{"formula": "orthorhombic RbO4Br", "sg": "Pnma, No. 62", "case": "(100) surface plane, 9.4-Å-thick slab", "xc": "MGGAC", "electron affinity [eV]": 2.71}
{"formula": "trigonal PbI2", "sg": "P3m1, No. 156", "case": "2D slab, 3-layer", "xc": "HSE", "electron affinity [eV]": 3.65}
{"formula": "La2Se3", "sg": "R-3c", "case": "(0001) surface, 13.0 Å film", "xc": "GGA-PBEsol", "electron affinity [eV]": 4.57}
{"formula": "monoclinic Zn3CdTe4", "sg": "Cm, No. 8", "case": "(010) surface plane, 10.9-Å-thick slab", "xc": "r²SCAN", "electron affinity [eV]": 3.40}